formula  symmetry  system  theory  density of states within about 0.4 eV of the Fermi level [states/eV per atom]
cubic VMo3  Fm-3m  substitutional Cr impurity at the vanadium site (Cr_V), on 1 of 8 sublattice sites  r²SCAN  0.515
Ti2GaC MAX phase  -  substitutional Ag impurity at the Ti site (Ag_Ti), on 1 of 16 sublattice sites  r²SCAN  0.460
tetragonal Hf2Zr2Ni3As8  P-4m2  substitutional Si impurity at the As site (Si_As) (site 3 of 4), 12.5% Si substitution  MS2  0.461
trigonal ZrTaC2  P3m1  neutral Zr vacancy (V_Zr) (site 2 of 3), simulation box of 36 atoms  BEEF-vdW  0.284